Calculated properties

compound; space group; system; functional; remark; result
rhombohedral Ta3WSi3; #160; -; DFT-r2SCAN; -; average DOS within approximately ±0.2 eV of the Fermi level 0.500 states/eV per atom
AuNi2InSb; P3m1; -; r²SCAN+rVV10; -; average DOS within approximately ±0.2 eV of the Fermi level 0.380 states/eV per atom
tetragonal La2Ni2SnSiN2; #99; -; DFT-r2SCAN; -; "average DOS within approximately ±0.2 eV of the Fermi level 0.457 states/eV per atom; Voigt–Reuss–Hill shear modulus 56.83 GPa; polycrystalline Young's modulus (Hill) 148.4 GPa; elastic constant C11 169.7 GPa; elastic constant C12 98.60 GPa; elastic constant C13 96.08 GPa"
rhombohedral Ru4GaGe3; #146; -; DFT-PBEsol; -; average DOS within approximately ±0.2 eV of the Fermi level 0.538 states/eV per atom
tetragonal Sc3Rh2Pt; #123; -; DFT-HSE06; doubtful; average DOS within approximately ±0.2 eV of the Fermi level 0.316 states/eV per atom
tetragonal UPt5Al2; #139; -; DFT-r2SCAN; -; "average DOS within approximately ±0.2 eV of the Fermi level 0.615 states/eV per atom; spin polarization around the Fermi energy 61.15 %; largest atomic spin magnetic moment 2.295 μB"
Sn2GePb; P-6m2; -1.6% biaxial strain in the (10-10) plane; DFT-r2SCAN; -; "average DOS within approximately ±0.2 eV of the Fermi level 0.143 states/eV per atom; strain-induced change in total energy 4.794 meV/atom; mean biaxial stress (tension positive) -1.384 GPa"
cubic ScHfIrCo; #216; (110)-plane biaxial strain: -1%; DFT-PBEsol; -; "average DOS within approximately ±0.2 eV of the Fermi level 0.640 states/eV per atom; mean Fermi speed 3.693 10⁵ m/s; spin polarization around the Fermi energy 0.54 %; largest atomic spin magnetic moment 0.829 μB; magnetocrystalline anisotropy per atom (positive favours an easy axis over an easy plane) -0.013 meV/atom; K_u -0.132 MJ/m³"